First-principles data

According to GGA-PBEsol, a (110) film of Fe2Ge (about 11 Å thick) has a lattice constant a of 4.307 Å, a lattice constant b of 7.743 Å, a mean distance to the nearest neighbour of 2.441 Å and a height between the outermost atoms of 9.124 Å.